DFT results

Compound & Symmetry & Theory & Volume per atom [Å^3/atom] \\
\hline
Y2ZnN & Cmcm & r²SCAN & 18.8 \\